DFT results

| formula | symmetry | case | theory | result |
|---|---|---|---|---|
| NaBa2La5Zn16Al8 | Pmmm, no. 47 | - | r²SCAN+rVV10 | average volume per atom 22 A^3/atom |
| Eu6TeO12 | R-3 | (0001) surface | r2SCAN meta-GGA | surface formation energy 0.8 J m⁻² |
| Na3CuSc2In2S8 | P2/m, no. 10 | (205)-oriented surface | r²SCAN+rVV10 | surface formation energy 0.5 J m⁻² |
| Al15Sn8SbO32 | P1, no. 1 | (010)-oriented surface | r2SCAN meta-GGA | surface formation energy 0.7 J m⁻² |